Simulation summary

crystal & case & functional & remark & core-level Zn 2p3/2 binding-energy shift (relative to the substrate's own line) [eV] \\
\hline
amorphous InGaZnO$_{4}$ with a surface OH density of 6.9 nm⁻² & surface Zn atom (bonded to 3 O, and to S of the adsorbate; 3.3 Å below the adsorbate-free surface's top heavy atom) beside reacted H2S (split into SH (on Zn) and H (on O)), coverage 0.86 per nm² & HSE06 ΔSCF on r2SCAN+rVV10 geometries & its lab check passed, but had no case like this; one small patch, and a learned potential made the glass; the surface is metastable, as it has a lower form; other products may be lower & 0.05 \\